DFT results

- Ti<sub>2</sub>WAl (Fm-3m, No. 225), neutral W-on-Al antisite defect, 32-atom cell, from the pure elements: r²SCAN formation energy E<sub>f</sub> 1.58 eV
- V2Rh3 (Immm): HSE density of states N(E) averaged over approximately E<sub>F</sub> ± 0.2 eV 0.685 states/eV per atom
- Ti4RuNi3 (P4/mmm): SOGGA density of states N(E) averaged over approximately E<sub>F</sub> ± 0.4 eV 1.208 states/eV per atom
- ZrCuAl<sub>2</sub> (C2/m, No. 12), Ti-for-Zr substitution (16-fold site), 1 in 9: GGA-PBEsol density of states N(E) averaged over approximately E<sub>F</sub> ± 0.4 eV 0.337 states/eV per atom
- Y<sub>5</sub>N(11-20) (R-3m, No. 166), 6.9 Å film: HSE density of states N(E) averaged over approximately E<sub>F</sub> ± 0.2 eV 1.090 states/eV per atom
- Ga3N2P (Cm), Si substituting for N (site 3 of 4), 1 in 12: r²SCAN total spin magnetic moment of the cell 0.925 μ_B, max. atomic spin moment m<sub>s</sub> 0.195 μ_B
- Ta2Nb2MoSe10 (Cm), Bi substituting for Se (site 8 of 10), 1 in 30: HSE06+D3(BJ) (remark: doubtful: the cells may differ in a second way, such as a distortion that only some of them made, so their differences needn't come from the stated change) density of states N(E) averaged over approximately E<sub>F</sub> ± 0.4 eV 0.354 states/eV per atom
- Ca<sub>4</sub>Mg<sub>2</sub>CoRh<sub>3</sub> (C2, No. 5): MACE-MPA-0 (machine-learned potential) volume per atom 22.1 A^3/atom
- TaCo<sub>3</sub>(100) (I4/mmm, No. 139), 5.4 Å film: EAM (force field) surface energy per unit area 2.21 J/m^2
- EuH<sub>2</sub>(001) (Pnma, No. 62), 13.8 Å film: r²SCAN ionisation energy 1.96 eV
- HfZr<sub>3</sub>Zn<sub>8</sub> (P3m1, No. 156), neutral Zn vacancy (site 2 of 4), 36-atom cell: r²SCAN (remark: doubtful: the result may have an error that comes from the set-up or the analysis) average displacement of first-nearest-neighbor atoms away from the defect site -0.041 Å
- AcCoOsO6 (P312), neutral H interstitial, 27-atom cell, from the pure elements: r²SCAN+rVV10 (remark: doubtful: it includes the strain energy of another functional's geometry) formation energy E<sub>f</sub> -0.58 eV
- H<sub>4</sub>MnPO<sub>5</sub>F (P-1, No. 2), neutral H vacancy (site 3 of 4), 24-atom cell: rVV10 total spin magnetic moment of the cell 9 μ_B, max. atomic spin moment m<sub>s</sub> 4.299 μ_B
- La6PtZn5 (Cmmm), (010) surface, 7.8 Å film: r²SCAN surface energy per unit area 0.90 J/m^2
- Hf<sub>3</sub>Zr<sub>2</sub>N<sub>4</sub> (C2/m, No. 12): r²SCAN length of lattice vector a 10.62 Å, unit cell dimension b 3.205 Å, c-axis lattice parameter 7.938 Å, β (conventional cell) 119.1 deg
- CsLi<sub>2</sub>BiBr<sub>6</sub> (R-3, No. 148), Na-for-Li substitution, 1 in 6: r²SCAN substitution energy -0.11 eV
- Ba<sub>2</sub>Y<sub>2</sub>Ge<sub>2</sub>O(100) (I4/mmm, No. 139), 11.6 Å film: GGA-PBEsol computed energy band gap 0.00 eV
- Au<sub>2</sub>Cu<sub>3</sub>InSn<sub>6</sub> (R-3, No. 148), neutral Au-on-Cu antisite defect (next to 1 Au, 1 In and 6 Sn), 24-atom cell, from the pure elements: optPBE-vdW (remark: doubtful: it includes the strain energy of another functional's geometry) formation energy E<sub>f</sub> 0.01 eV
- Ga-III(101), 9.5 Å film: HSE12s (remark: doubtful) work function φ 3.97 eV [measured: Ga (orthorhombic, Cmce): work function 4.2 eV]
- Y3Ru2Ge4 (C2/m), (010) surface, 6.4 Å film: r²SCAN computed energy band gap 0.00 eV
- TiMo<sub>2</sub>TaSi<sub>4</sub> (Pmm2, No. 25), vanadium-for-Mo substitution (next to 2 Mo, 6 Si and 4 Ta), 1 in 8: GGA-PBEsol substitution energy -0.26 eV
- Ca<sub>6</sub>Sn<sub>2</sub>O (Fm-3m, No. 225): SevenNet-l3i5+D3(BJ) (machine-learned potential) G<sub>H</sub> 26.29 GPa, Hill Young's modulus E<sub>H</sub> 65.35 GPa, elastic stiffness c11 69.15 GPa, elastic stiffness c12 28.89 GPa, elastic stiffness c44 31.44 GPa, Poisson's ratio (Voigt–Reuss–Hill average) 0.243
- Ta<sub>2</sub>WMoS<sub>8</sub> (Imm2, No. 44), Br-for-S substitution (site 4 of 4), 1 in 16: r²SCAN (remark: doubtful: it includes the strain energy of another functional's geometry) substitution energy 1.07 eV
- ilmenite-type ZnGeO<sub>3</sub>: GGA-PBEsol enthalpy of formation -1.65 eV per atom